tetragonal RuNi₄ [I4/m, tetragonal] was studied in HSE06, where its D(E) averaged from about 0.4 eV below to about 0.4 eV above EF equals 0.721 states/eV per atom.

Within mBEEF, orthorhombic Pd₅Cu₂Sb [Fmmm, orthorhombic] is found to have a D(E) averaged from about 0.4 eV below to about 0.4 eV above EF of 0.511 states/eV per atom.